Calculated properties

Q: What does r2SCAN-D4//ωB97X-D3(BJ) give for the gas-phase dissociative ionization e⁻ + MoCpBr2 → MoCpBr⁺ + Br + 2 e⁻ (remark: not checked against measurements)?
A: The thermochemical threshold energy at 0 K is 9.94 eV.

Q: What does PBE0-D3(BJ)//ωB97X-D3(BJ) give for the dissociation of an isolated GeHCl2 molecule into GeCl2 and H⁻ upon capture of a free electron (remark: not checked against measurements)?
A: The thermochemical threshold energy at 0 K is 0.71 eV.

Q: What does B2GP-PLYP-D3(BJ)//ωB97X-D3(BJ) give for I⁻ formation from gaseous MnI(CO)3 by electron-induced ion-pair dissociation, leaving Mn(CO)3⁺ (remark: not checked against measurements; a ground state's spin is unsure)?
A: The thermochemical threshold energy at 0 K is 7.29 eV.

Q: What does PBE0-D3(BJ)//ωB97X-D3(BJ) give for electron-attachment-induced NCO loss from gas-phase Ga(NCO)2 giving Ga(NCO)⁻ (remark: not checked against measurements)?
A: The thermochemical threshold energy at 0 K is 1.71 eV.

Q: What does ωB97M-V//ωB97X-D3(BJ) give for the reaction RuCl2(CO)3(g) + e⁻ → RuCl2(CO)2(g) + CO⁺(g) + 2e⁻ (remark: not checked against measurements)?
A: The thermochemical threshold energy at 0 K is 15.45 eV.

Task: estimate the r2SCAN-D4//ωB97X-D3(BJ) result for the gas-phase dissociative electron attachment e⁻ + SiMe2(OEt) → SiMe(OEt)⁻ + CH3 (remark: not checked against measurements).
Answer: thermochemical threshold energy at 0 K 2.00 eV

Task: estimate the CCSD(T)//ωB97X-D3(BJ) result for the gas-phase dissociative ionization e⁻ + Al(vinyl)Cl2 → Al(vinyl)Cl⁺ + Cl + 2 e⁻ (remark: not checked against measurements).
Answer: thermochemical threshold energy at 0 K 12.13 eV

Task: estimate the ωB97M-V//ωB97X-D3(BJ) result for I⁻ formation from gaseous PI2 by electron-induced ion-pair dissociation, leaving PI⁺ (remark: not checked against measurements).
Answer: thermochemical threshold energy at 0 K 7.62 eV

Q: What does r2SCAN-D4//ωB97X-D3(BJ) give for the polar dissociation of an isolated Rh(SiH3)(CO)4 molecule to Rh(SiH3)(CO)3⁻ and CO⁺ by electron impact (remark: not checked against measurements)?
A: The thermochemical threshold energy at 0 K is 12.92 eV.

Q: What does r2SCAN-D4//ωB97X-D3(BJ) give for the gas-phase dissociative ionization e⁻ + SiH2Me → SiHMe⁺ + H + 2 e⁻ (remark: not checked against measurements)?
A: The thermochemical threshold energy at 0 K is 11.21 eV.

Task: estimate the B2GP-PLYP-D3(BJ)//ωB97X-D3(BJ) result for the gas-phase dissociative ionization e⁻ + TaCl4(SMe) → TaCl4 + SMe⁺ + 2 e⁻ (remark: not checked against measurements).
Answer: thermochemical threshold energy at 0 K 12.06 eV

Task: estimate the B2GP-PLYP-D3(BJ)//ωB97X-D3(BJ) result for the gas-phase dissociative electron attachment e⁻ + GeMe3(OMe) → GeMe3⁻ + OCH3 (remark: not checked against measurements).
Answer: thermochemical threshold energy at 0 K 2.89 eV

Q: What does B2GP-PLYP-D3(BJ)//ωB97X-D3(BJ) give for the gas-phase ion-pair formation e⁻ + ZnEt(OSiH3) → Zn(OSiH3)⁻ + C2H5⁺ + e⁻ (remark: not checked against measurements)?
A: The thermochemical threshold energy at 0 K is 9.00 eV.

Q: What does PBE0-D3(BJ)//ωB97X-D3(BJ) give for the gas-phase dissociative electron attachment e⁻ + TaOF2 → TaOF + F⁻ (remark: not checked against measurements)?
A: The thermochemical threshold energy at 0 K is 3.41 eV.

Task: estimate the r2SCAN-D4//ωB97X-D3(BJ) result for the gas-phase ion-pair formation e⁻ + SnMe3(OSiH3) → SnMe3⁺ + SiH3O⁻ + e⁻ (remark: not checked against measurements).
Answer: thermochemical threshold energy at 0 K 7.48 eV

Q: What does B2GP-PLYP-D3(BJ)//ωB97X-D3(BJ) give for the CHF + Br⁺ + 2e⁻ channel in the electron ionization of gas-phase CHFBr (remark: not checked against measurements)?
A: The thermochemical threshold energy at 0 K is 14.48 eV.